Within HSE06, CdSr2P2 (space group Cmc21, orthorhombic) is found to have a calculated least direct gap of 1.62 eV, a density of 4.29 g/cm³ and an energy above competing phases of -69 meV/atom.